Calculated properties

compound & symmetry & functional & remark & net magnetic moment μ [μB/atom] \\
\hline
HgMn₃STe₃ & No. 38 & GGA-PBEsol & not the ground state & 1.81 \\